First-principles data

Calculations on SnGe2As3 (C2/m) with HSE yield a calculated E_g of 0.5 eV.
With HSE, we obtain for C14H16N2O (P-1) a calculated E_g of 3.2 eV.